HSE run on dangling-bond center As2O≡In• near the interface between Al2O3 and an In-terminated InAs(001) substrate, 0.5 Å into the InAs from interface 2, the lower cation-terminated (001) face of InAs against Al2O3, Fermi level at the VBM of InAs, against H2 molecules (remark: one site in one model; not checked against measurements) finished: E_form(q = 0) with respect to the H-passivated site = 0.19 eV